| formula | space group | system | method | computed energy band gap [eV] |
|---|---|---|---|---|
| Al3P2As | Imm2 | - | PBE+D3 | 1.46 |
| WSnTe4 | Imma | (110) surface plane, 11.1 Å thin film | r2SCAN+rVV10 | 0.00 |